DFT results

Crystal, System, Theory, Ag-N distance to the leaving ligand in the reactant [Å], Total Wiberg-Mayer bond order to the leaving ligand, Relaxed force constant of the bond that breaks [N/m], Bader charge on the leaving ligand in the reactant [e], Electronic dissociation energy to unrelaxed fragments [kJ/mol]
gas-phase reaction Ag(hfac)(py) → Ag(hfac) + pyridine, "hfac: hexafluoroacetylacetonato, py: pyridine", PBE0-D3(BJ), 2.142, 0.32, 112, 0.16, 137